First-principles data

| Formula | Space group | System | Functional | Remark | Result |
|---|---|---|---|---|---|
| Si vacancy containing 2 H atoms close to the interface between Si4O5N2 and the underlying Si(001) | - | located in Si, interface 1 at a distance of 1.0 Å | DFT-r2SCAN | one site in one model; a nearby site is lower; a lower state of another sort isn't counted; not checked against measurements | binding energy (positive if bound) relative to 2 free H atoms (charge -1 before and after) 5.94 eV; binding energy (positive if bound) relative to 2 free H atoms (charge -2 before and after) 5.93 eV |
| reaction ZrCl4(g) + 2 SiH4(g) → ZrSi2(s) + 2 H2(g) + 4 HCl(g) | - | - | rev-vdW-DF2 | this method missed its lab check, putting depositions too far uphill | electronic reaction energy 3.06 eV; reaction free energy with each gas at 1 bar (200 °C) 1.40 eV; reaction free energy with each gas at 1 bar (300 °C) 1.07 eV; reaction free energy with each gas at 1 bar (400 °C) 0.74 eV |
| free-standing (-111) slab of monoclinic (P21/c) HfO2 with 6 cation layers | - | adsorbate-free, 2 Nd substituted for Hf and 1 O removed per 44 Å² cell, Nd one cation layer below the outermost | one-shot HSE06 on r2SCAN+rVV10 orbitals and geometries | not checked against measurements; includes a move of the O vacancy to the surface; the k-mesh can miss a band edge; 4f levels left out | electron affinity (face near the dopants) 2.00 eV; calculated band gap (counting any surface states) 5.5 eV |
| C interstitial near the interface of SiO2 on the (0001) and (000-1) faces of 4H-SiC, model 3 | - | a-SiO2 on 4H-SiC(0001), Si face, interface 1, 1.3 Å into the SiO2, neighbours 1 O, 1 Si at q = +2, 1 O, 2 Si at q = -2 | DFT-r2SCAN | one site in one model; one charge is only metastable; includes a wider rearrangement of the stack; the same calculation in HSE06 missed its lab check | transition level above valence band of 4H-SiC (+2/+1) -0.63 eV; transition level above valence band of 4H-SiC (-1/-2) 2.94 eV |
| Cu(100) (clean surface) | - | Cl atom (in Cl5Si2; bonded to Si, and to Cu of the surface; Cl-Si 2.09 Å, Cl-surface Cu 2.60 Å) of reacted Si2Cl6 (split into Cl5Si2 (on Cu) and Cl (on Cu)), adsorbate coverage of 0.99 per nm² | PBEsol ΔSCF on r2SCAN+rVV10 geometries | not checked against measurements; other products may be lower | core-level Cl 2p3/2 binding-energy shift (relative to Cl bonded to Si in gaseous Si2Cl6, after adding the adsorbate-free surface's work function) -1.93 eV |
| H2O2 on the unpassivated (10-10) face of wurtzite ZnO | - | adsorbed as the whole molecule, 0.75 per square nanometre | r2SCAN+rVV10 | - | shortest bond from adsorbate O to surface Zn 2.19 Å; shortest hydrogen bond (O-H···O, from the adsorbate's H to the acceptor) 1.55 Å; largest change in O-H bond length on adsorption 0.071 Å; largest change in O-O bond length on adsorption 0.022 Å |
| molybdenum (Mo) | Im-3m | interstitial N paired with Ta substituting for Mo, 108-atom host supercell | PBEsol on rescaled r2SCAN geometries | not checked against measurements; only an order of magnitude, with no vibrational entropy | log10 of the equilibrium pairing constant (the pairs' concentration over the product of the lone atoms', all per host atom, in dilute solution at 100 °C) 3.8; log10 of the equilibrium pairing constant (the pairs' concentration over the product of the lone atoms', all per host atom, in dilute solution at 400 °C) 2.4 |
| zircon-type ZrSiO4 | - | Zr-site Y, spin-polarized, total moment 2 μB at charge state +1 and 1 μB at charge state 0 | HISS | such values missed their lab check | effective phonon energy (charge +1, along the +1/0 configuration coordinate) 38 meV; relaxation energy (charge 0, from the geometry of charge +1) 1.56 eV; Huang Rhys factor (charge 0, from the geometry of charge +1) 32; effective phonon energy (charge 0, along the +1/0 configuration coordinate) 44 meV; emission width at 0 K (electron capture at charge +1) 0.67 eV |
| initially bare TiN(100), with N replaced by 2 O at 11.2 per nm² | - | recoil ejection of TiO from the surface, TiO kicked as a unit along the outward surface normal, shared ligands included, bound by 4 Ti-O and 2 O-Ti bonds, Ti 0.44 Å below the topmost atom, 0.71 nm² supercell, T = 0 K | r2SCAN molecular dynamics | not checked against measurements; the threshold for a recoil of one of its atoms alone could be quite different | threshold recoil energy 10.8 eV; ratio of the threshold recoil energy to the frozen-atom removal energy 0.96 |
| In_P close to the Al2O3–InP(001) interface, InP In-terminated | - | 7.8 Å into the InP from interface 2, the lower cation-terminated (001) face of InP against Al2O3, at a site bonded to 4 In | DFT-r2SCAN | one site in one model; the same calculation in HSE06 missed its lab check | effective correlation energy U (charge +1) 0.19 eV; effective correlation energy U (charge 0) 0.34 eV; effective correlation energy U (charge -1) 0.43 eV |
| amorphous oxide with a metal composition of In:Ga:Zn = 1:3:6 | - | Ga atom (bonded to 4 O; 3.03 Å from the defect) at interstitial H (charge -1; as a hydroxyl; nearest metals Ga at 2.5 Å, Zn at 2.5 Å, In at 3.0 Å, In at 3.0 Å and Ga at 3.0 Å) | DFT-r2SCAN | such values missed their lab check; a learned potential made the glass; it may ionize in a larger cell; metals trap two of the electrons, and in HSE06 such forms are almost never as stable as charge +1 | quadrupole coupling C_Q of ⁷¹Ga 17.3 MHz; field-gradient asymmetry η 0.71 |
| H-containing amorphous SiOCN (11 at.% H, simulated as Si40O40N18C10H14) | - | reaction Si-N + CH3OH → Si-OCH3 + H-N of one molecule with one Si-N bond, at the TS of a bond of 1.74 Å taken as typical, attacked Si having 2 O and 2 N neighbours, leaving N having 3 Si neighbours at 107° and 124° from the bond | r2SCAN+rVV10 | the glass is a bond-switching model | imaginary wavenumber with the rest of the glass held still 663 cm-1; distance from the attacked Si to the leaving N 1.97 Å; distance from the attacked Si to the molecule's O 1.92 Å; distance from the molecule's O to the transferred H 1.21 Å; distance from the leaving N to the transferred H 1.23 Å |
| amorphous In-Ga oxide (In:Ga = 1:5) | - | O atom (bonded to 1 In and 2 Ga; 3.77 Å from the defect) at an O vacancy holding one H (charge -1; as H on metal; the missing O was bonded to 1 In and 2 Ga; nearest metals Ga at 1.6 Å, Ga at 2.0 Å, In at 2.2 Å, Ga at 3.3 Å and Ga at 3.3 Å) | DFT-r2SCAN | not checked against measurements; a learned potential made the glass; metals trap two of the electrons, and in HSE06 such forms are almost never as stable as charge +1; without the cell's charged background, about 0.2 eV higher per unit of positive charge; with the core hole its sign may differ | initial-state O 1s binding-energy shift (relative to its element's mean in the defect-free film) 0.25 eV; initial-state O 1s binding-energy shift (relative to the same atom without the defect) -0.12 eV |
| h-BN | P63/mmc | Al on B's site next to O on N's site, at the measured lattice, charge 0, spin 1/2, about Cs symmetry, nucleus: B with 3 N at 1.44 to 1.45 Å, 2.51 Å from the atom with the most spin, mean of 2 alike | r2SCAN on HSE06 geometries | - | quadrupole coupling eQVzz/h of ¹¹B 3.66 MHz; net spin on the atom (in its Voronoi cell) 0.013 electrons |
| second transition state in the aqueous cleavage of the Si-H bond of Si(OH)-H on an edge of a ten-atom cage cut from silicon and capped with H, as on a (100) face (a cluster model of silicon) by NH2O⁻ | - | 3 further explicit waters, etchant at 1 mol/L, associative path; at this point: Si-H breaks and 2 H transfers | B3LYP-D4/C-PCM | - | Si-H distance (bond to the leaving group) 2.102 Å; magnitude of the imaginary frequency 1226 cm-1 |
| ZrCl4 adsorbed on hydroxylated MgO(111), with 13.1 bridging OH per nm² | - | coverage 1.09 per nm², intact | ωB97M-V//r2SCAN+rVV10 | not checked against measurements | adsorption energy (negative if bound) -2.68 eV |
| theta-aluminum oxide | C2/m | complex formed by Al-site Si and Al-site Hf, ground-state structure at each charge state q | DFT-HSE06 | not checked against measurements | change in formation energy at a hydrostatic volume change of -1.5% (charge 0) 252 meV; change in formation energy at a hydrostatic volume change of +1.5% (charge 0) -249 meV; change in formation energy at -2% biaxial strain in the (001) plane (charge 0) 240 meV; change in formation energy at +2% biaxial strain in the (001) plane (charge 0) -180 meV; change in formation energy at -1% strain under uniaxial stress along [100] (charge 0) -43 meV; change in formation energy at +1% strain under uniaxial stress along [100] (charge 0) 47 meV |
| amorphous oxide of Ga and Zn in the atomic ratio 1:5 | - | O atom (bonded to 4 Zn; 2.70 Å from the defect) at interstitial H (charge -1; as H on metal; nearest metals Zn at 1.8 Å, Zn at 1.8 Å, Zn at 2.6 Å, Zn at 2.8 Å and Zn at 2.8 Å) | LAK on r2SCAN geometries | such values missed their lab check; a learned potential made the glass; usually not the lowest form at this charge | quadrupole coupling C_Q of ¹⁷O 2.44 MHz |
| 4H-silicon carbide | - | complex formed by interstitial N and Si-site Ti, 4H polytype, charge +2, spin 1/2, on the quasi-cubic site of Si, about Cs symmetry, nucleus: C with 4 Si at 1.84 to 1.89 Å, 3.76 Å from the atom with the most spin, mean of 2 alike | DFT-HSE06 | - | principal ¹³C hyperfine value (smallest in size) 7.17 MHz; principal ¹³C hyperfine value (middle in size) 7.21 MHz; principal ¹³C hyperfine value (largest in size) 14.2 MHz; core-polarization part of the isotropic ¹³C hyperfine coupling -2.10 MHz |
| fluorinated m-ZrO2(-111), F areal density 18.0 × 10¹⁴ cm⁻² | - | reaction Zr* + 4 F* + 4 Si(CH3)3(OCH3)(g) → Zr vacancy + Zr(OCH3)4(g) + 4 SiF(CH3)3(g) at a top Zr atom (originally bonded to 6 F; already out on the surface, 6.4 Å from its lattice site), 1.33 nm² supercell with the surface rebuilt | r2SCAN+rVV10 | this method missed its lab check on which materials etch; the surface has many rebuilt forms, and lower ones may exist; the surface is metastable, as it has a lower form | overall reaction energy per atom removed 2.28 eV |
| Ni2Al3 | P-3m1 | Cd diffusing by the vacancy mechanism, starting from Cd_Ni + V_Ni, lowest-energy pair with Cd moved to the Al site | PBEsol on r2SCAN geometries | the same calculation in r2SCAN missed its lab check; an upper bound | activation energy of diffusion at a fixed vacancy concentration 2.23 eV |
| gas-phase ion-pair formation e⁻ + GeH(NMe2)2 → GeH(NMe2)⁻ + NMe2⁺ (rearranged) + e⁻ | - | - | r2SCAN-D4//ωB97X-D3(BJ) | not checked against measurements | thermochemical threshold energy at 0 K 6.85 eV |
| PZT 50/50 (Pb2ZrTiO6) | R3m | Zr-site Au | DD-RSH-CAM | spin-orbit coupling matters here, and is left out; less sure for a partly filled d or f shell; a charge may not be stable | transition level above valence band (-1/-2) 1.17 eV; transition level below conduction band (-1/-2) 3.24 eV; transition level above valence band (-2/-3) 1.37 eV; transition level below conduction band (-2/-3) 3.04 eV |
| a-SiC:H with 42 at.% H (modeled as Si40C44H60) | - | reaction Si-Si + CH3OH → Si-OCH3 + H-Si of one molecule with one Si-Si bond, transition state at a representative Si–Si bond (2.38 Å), attacked Si environment 3 C + 1 Si, leaving Si environment 3 C + 1 Si at 97°, 109° and 115° to the bond | r2SCAN+rVV10 | the glass is a bond-switching model; other bonds change too | imaginary wavenumber with the rest of the glass held still 428 cm-1; distance from the attacked Si to the leaving Si 2.50 Å; distance from the attacked Si to the molecule's O 1.82 Å; distance from the molecule's O to the transferred H 1.85 Å; distance from the leaving Si to the transferred H 2.31 Å |
| borosilicate glass with a 4:15 molar ratio of boron to silicon (model composition Si30B8O72) | - | one CO2 molecule | transition-state theory on r2SCAN on r2SCAN+rVV10 geometries | not checked against measurements; the glass is a bond-switching model; uncertain by an order of magnitude or more; a real film may be far more permeable | log10 of the permeability in mol/(m s Pa) (dilute gas, 200 °C, median over 5 cells) -27.9; log10 of the permeability in mol/(m s Pa) (dilute gas, 400 °C, median over 5 cells) -24.3; log10 of the permeability in mol/(m s Pa) (dilute gas, 900 °C, median over 5 cells) -20.5 |
| aqueous [Ge(C2H2O3)(OH)3]⁻ | - | trigonal bipyramidal, singlet, ligand bound by 1 alcohol O and 1 carboxyl O; ligand, in any protonation state: glycolate | B3LYP-D4/C-PCM with no outer waters | - | O-H bond length of the most positive H 0.969 Å; zero-point energy 226.0 kJ/mol; coordination number of Ge 5 |
| an O vacancy with added N near the interface of amorphous SiO2 on amorphous InGaZnO4 | - | 3.1 Å into the amorphous InGaZnO4 from interface 2 | TASK | one site in one model; the glass itself may hold the carrier; the passivant doesn't stay bonded at the defect; includes a wider rearrangement of the stack; an unsure charge correction; its depth differs with its charge; the same calculation in HSE06 missed its lab check | transition level above valence band of amorphous InGaZnO4 (+5/0) 0.91 eV; transition level above valence band of amorphous InGaZnO4 (+5/-1) 0.93 eV |
| amorphous oxide of In and Zn in the atomic ratio 1:1 | - | In atom (bonded to 6 O; 3.89 Å from the defect) at an O vacancy (charge +2; the missing O was bonded to 1 In and 3 Zn; nearest metals In at 1.9 Å, Zn at 2.2 Å, Zn at 2.6 Å, Zn at 3.0 Å and Zn at 3.3 Å) | DFT-r2SCAN | not checked against measurements; a learned potential made the glass; includes a lasting rearrangement of the glass; without the cell's charged background, about 0.2 eV higher per unit of positive charge; with the core hole its sign may differ | initial-state In 1s binding-energy shift (relative to its element's mean in the defect-free film) -0.11 eV; initial-state In 1s binding-energy shift (relative to the same atom without the defect) 0.27 eV |
| wurtzite Al0.75Sc0.25N with Si on 6.25% of the cation sites and compensating vacancies on 2.08% of the cation sites | - | (0001) film at -1% biaxial strain, one quasi-random Al32Sc12Si3N48 cell, uniform polarization reversal through the layered hexagonal structure | r2SCAN+rVV10 | - | mean travel of the anions relative to the cations 1.130 Å; effective charge of an anion over its travel -2.98 e |
| zero-bias MIM junction of FE ZrO2(001) (Pca2_1) with W(110) on both sides | - | 8 cation planes thick, bcc W strained to fit the film, abrupt single-domain model, polarization counted from cubic fluorite, with 1/2 O removed and 1/2 F added for each outermost cation at its top interface, polarized away from the top interface | PBEsol with a finer k-mesh on r2SCAN+rVV10 geometries | the same calculation in HSE06 missed its lab check | electron barrier (interface that the polarization points away from) 1.16 eV; electron barrier (interface that the polarization points toward) 1.64 eV; hole barrier (interface that the polarization points away from) 2.69 eV; hole barrier (interface that the polarization points toward) 2.21 eV |
| the gas-phase ion-pair formation e⁻ + Bi(NMe2) → Bi⁻ + NMe2⁺ (rearranged) + e⁻ | - | - | r2SCAN-D4//ωB97X-D3(BJ) | not checked against measurements; a ground state's spin is unsure | thermochemical threshold energy at 0 K 6.31 eV |
| C-substituted perovskite SrZrO3 (1 C on Zr sites per 8 formula units) | - | P1 symmetry, relaxed to zero stress | r2SCAN+rVV10 | not checked against measurements | mean bond length of Sr 2.662 Å; shortest bond of Sr 2.425 Å; effective coordination number of Sr 7.7; largest displacement of Sr from its ideal site 0.47 Å; mean bond length of Zr 2.077 Å; shortest bond of Zr 1.888 Å |